Simulation summary

transition-state theory on optB88-vdW//r2SCAN+rVV10 predicts that HfCl4 adsorbed on a full inhibitor layer of ethanol (bound by EtOH + OH* → C2H5O* + H2O; 5.4 per nm²), less one molecule per cell, on a-Al₂O₃ with a surface OH coverage of 7.2 per nm² (A = 1.11 nm² per cell) (remark: not checked against measurements; one patch of a glass that a learned potential made; the slab has a lower form; with estimated vibrations) has an activation energy of non-dissociative desorption at 250 °C (Arrhenius) of 1.53 eV, a log10 of the rate constant for non-dissociative desorption in s⁻¹ at 150 °C of -0.6, a log10 of the rate constant for non-dissociative desorption in s⁻¹ at 250 °C of 2.9 and a log10 of the rate constant for non-dissociative desorption in s⁻¹ at 350 °C of 5.3.

binary-encounter-Bethe (BEB) theory on Hartree-Fock orbitals with an ωB97M-V threshold predicts that gaseous SiMe(NH2) (name: amido(methyl)silicon) (remark: not checked against measurements) has a total ionisation cross section σ_ion for 70 eV electrons of 9.16 Å², a total ionisation cross section σ_ion for 100 eV electrons of 8.70 Å², a total ionisation cross section σ_ion for 200 eV electrons of 6.67 Å², a total ionisation cross section σ_ion for 500 eV electrons of 3.81 Å² and a total ionisation cross section σ_ion for 1000 eV electrons of 2.29 Å².